- SnCd4Se5 (I4/mmm), -1% [110] uniaxial strain: PET-MAD-S 1.6 (machine-learned potential) lowest optical-branch frequency at the BZ center (negative for an imaginary mode) 31.31 cm-1
- Al4PAs2Sb (P-4m2): r2SCAN+D3(BJ) conduction-band effective mass 0.32 m₀
- Zr2TiAg (P42/mmc): r²SCAN atomic volume 19.9 Å³/atom
- ZnSr2BaTe4 (P2/m): MN15 theoretical E_g^dir 2.310 eV
- InHfSeS (R3m): BEEF-vdW atomic volume 25.8 Å³/atom
- AlGa2SbAs2 (Cm): r²SCAN heat of formation -0.41 eV/atom
- NiRh5 (P4/mmm): r2SCAN+rVV10 electronic DOS in a window of about ±0.4 eV centered on the Fermi energy 1.400 states/eV per atom
- MgNa2BrClI2 (Immm): RS-DDH theoretical energy gap 5.30 eV
- LaCaBa2Sb2 (P-4m2): PET-MAD-S 1.6 (machine-learned potential) atomic volume 37.6 Å³/atom
- HgMn2SeTe2 (Cm): HSE (remark: not the ground state) heat of formation -0.64 eV/atom
- ZrBa2GeO6 (Fm-3m), with the lattice vectors of Ba2ZrSnO6: HSE theoretical E_g^dir 4.637 eV
- In2S2Se (Imm2): PET-OMAD-S+D3(BJ) (machine-learned potential) heat of formation -0.55 eV/atom
- RhCu (Amm2): AM05 heat of formation 0.13 eV/atom
- ZnAu2Cu (P4/mmm): AM05 heat of formation -0.16 eV/atom
- platinum, (111) in-plane biaxial strain of +2.25%: MGGAC product of resistivity and electron mean free path in the ab plane 4.652 10⁻¹⁶ Ω m², ρλ figure of merit for c-axis transport 3.201 10⁻¹⁶ Ω m²
- K3Rb2CsTeS2Se3 (P1): DFT-LDA directional harmonic mean hole mass ⟨1/m_h*⟩⁻¹ 2.283 m₀
- AgLiO (Cmmm): HISS compression modulus 85 GPa
- YZrGe (P4/nmm): r²SCAN (remark: without LO-TO splitting) highest optical phonon frequency at Γ 242 cm-1
- Fe4RuTa (F-43m): WC electronic DOS in a window of about ±0.2 eV centered on the Fermi energy 1.298 states/eV per atom, spin polarization near E_F -23.41 %, maximum local spin moment 1.997 Bohr magnetons
- ThHfCl8 (I-4m2), (110) in-plane biaxial strain of +1%: DD-RSH-CAM theoretical E_g^dir 5.914 eV
- Zn2Pb2S3Te (P3m1): r²SCAN directional harmonic mean hole mass ⟨1/m_h*⟩⁻¹ 0.362 m₀
- Rh9Ta2Zr (P-3m1), +2% [11-20] uniaxial strain: HSE theoretical energy gap 0.00 eV
- Nb2TaTi (Fm-3m): r²SCAN electronic DOS in a window of about ±0.2 eV centered on the Fermi energy 1.771 states/eV per atom, average Fermi velocity 4.152 10⁵ m/s
- SnAuSb (P3m1), at 3 GPa: MS-PBEl atomic volume 23.6 Å³/atom
- Ni3BaO4 (Cmmm): r²SCAN atomic volume 14.6 Å³/atom
- AuCo3Ca2 (R-3m), (10-10) in-plane biaxial strain of -1%: GGA-PBEsol atomic volume 16.0 Å³/atom
- CdZnTe2 (Pmc21): PET-OMat-S (machine-learned potential) highest Γ-point phonon frequency of the simulation cell 168.2 cm-1
- GaAlPSb (Cc): HSE highest Γ-point phonon frequency of the simulation cell 429.8 cm-1, mixing energy relative to Al2PSb and Ga2PSb in the I-42d structure 2.637 meV atom⁻¹
- zinc-blende GaN (F-43m), +0.75% uniaxial strain along [111]: GFN1-xTB (tight binding) energy relative to the unstrained structure 0.388 meV atom⁻¹, uniaxial stress (tension positive) 1.259 GPa
- Cu2AgPS4 (I-42m): HSE theoretical energy gap 2.54 eV
- GeBi4Te7 (P-3m1), -2.4% [11-20] uniaxial strain: r2SCAN+rVV10 energy relative to the unstrained structure 3.508 meV atom⁻¹, uniaxial stress (tension positive) -1.409 GPa
- Al2Cu2NiRhZr2 (P-4m2): PET-OMat-S (machine-learned potential) lowest optical-branch frequency at the BZ center (negative for an imaginary mode) 45.87 cm-1